First-principles data

With r²SCAN, we obtain for Ti6AsN4 (Cmcm) a resistivity–mean free path product along the worst axis of 21.9 ×10⁻¹⁶ Ω m².

Calculations on MgZrPd₂Ag₂In₂ (P4̄m2, #115) with r²SCAN yield a resistivity–mean free path product along the worst axis of 23.5 ×10⁻¹⁶ Ω m².

With r²SCAN, we obtain for Cr₂Rh₃Ir₄ (C2/m, #12) a resistivity–mean free path product along the worst axis of 15.6 ×10⁻¹⁶ Ω m².

With r²SCAN, we obtain for CrMn₂GaC (P4/mmm, #123) a resistivity–mean free path product along the worst axis of 23.7 ×10⁻¹⁶ Ω m².

Calculations on Y₂NiIn₂Sn₄ (Cmmm, #65) with r²SCAN yield a resistivity–mean free path product along the worst axis of 44.6 ×10⁻¹⁶ Ω m².

With r²SCAN, we obtain for Fe₅Ga₃Ge₂ (Cmcm, #63) a resistivity–mean free path product along the worst axis of 45.6 ×10⁻¹⁶ Ω m².

With r²SCAN, we obtain for LaPd₆B (R3̄m, #166) a resistivity–mean free path product along the worst axis of 30.2 ×10⁻¹⁶ Ω m².

With r²SCAN, we obtain for Sc4IrZn2Ga (R-3m) a resistivity–mean free path product along the worst axis of 24.5 ×10⁻¹⁶ Ω m².

Calculations on MgPd₆Cu₅ (Immm, #71) with r²SCAN yield a resistivity–mean free path product along the worst axis of 14.0 ×10⁻¹⁶ Ω m².

Calculations on La₃Au₃Zn₈ (Immm, #71) with r²SCAN yield a resistivity–mean free path product along the worst axis of 31.3 ×10⁻¹⁶ Ω m².

With r²SCAN, we obtain for Nb₂Ru₄Zn₃ (P3̄m1, #164) a resistivity–mean free path product along the worst axis of 38.4 ×10⁻¹⁶ Ω m².

With r²SCAN, we obtain for YAuIn (P6̄2m, #189) a resistivity–mean free path product along the worst axis of 76.5 ×10⁻¹⁶ Ω m².